DFT results

beta-Ga2O3 [C2/m], Ca on Ga's site next to interstitial H, charge 0, at a 6-fold site of Ga, C1 symmetry, local vibrational mode: the highest of 3, mainly a stretch of O-H by RPBE at r2SCAN's lattice (remark: rough, as the stretch pulls hard on its neighbours) => harmonic vibrational frequency (80-site supercell, single k-point) 2699 1/cm